First-principles data

transition-state theory on optB88-vdW//r²SCAN+rVV10 run on clean Ru(0001) surface, reaction Ru(dmbd)(CO)3 → Ru(dmbd)(CO)2* + CO* (Ru(dmbd)(CO)3 = tricarbonyl(2,3-dimethylbutadiene)ruthenium) at a full inhibitor layer of (dimethylamino)trimethylsilane (bound by SiMe3(NMe2) → SiC5H14N* + ½ H2; 1.9 per nm²), 1.57 nm² cell, gas at 10 Pa (remark: not checked against measurements; from a constrained structure, not a true saddle; the inhibitors move aside, over an unknown barrier; the rate leaves out the wait in a deeper state, so may be far too fast; the top may be a constrained point on the way into the layer; with estimated vibrations) finished: log₁₀ of the net reaction rate per surface site (s⁻¹) at 150 °C, side reactions ignored = -8.9, log₁₀ of the net reaction rate per surface site (s⁻¹) at 250 °C, side reactions ignored = -7.7, log₁₀ of the net reaction rate per surface site (s⁻¹) at 350 °C, side reactions ignored = -6.8
r2SCAN run on P6₃mc phase of GaN with 1.39% of its gallium atoms replaced by tin (6.1×10²⁰ cm⁻³), periodic array of neutral dopants, at the undoped r2SCAN lattice, no spin-orbit coupling (remark: not checked against measurements) finished: Fermi level relative to the conduction band minimum of the undoped host at the same electron concentration with a jellium background = 0.970 eV